DFT (PBE) gives Al2CuRu (space group Cmme, no. 67) a maximum first-shell bond length around ruthenium of 3.192 Å.
DFT (PBEsol) predicts that La3Ru4Fe4B6 (space group Fmm2) has a maximum first-shell bond length around ruthenium of 2.257 Å.
DFT (PBEsol) gives ordered RuGe0.5Si0.5 (space group P21, no. 4) (ε_[001] = -0.8%, uniaxial) a maximum first-shell bond length around ruthenium of 2.953 Å and a mean transverse normal strain of 0.295 %.
r2SCAN meta-GGA gives NiCo2RuSi8 (space group Cm, no. 8) (pressurized to 4 GPa) a maximum first-shell bond length around ruthenium of 2.417 Å and a volume change of -1.971 %.